Calculated properties

We ran r2SCAN+rVV10 on the reaction EtSH → SEt* + H* (by S-H scission; EtSH = ethanethiol) on clean (0001) surface of ruthenium (in-plane cell area 1.01 nm²) (remark: not checked against measurements) and found that its reaction energy to the adsorbed products, relative to the separated reactants is -3.37 eV.